Within r²SCAN+U, Ba2UTiO6 [I4/mmm] is found to have a volume per atom of 15 A^3/atom.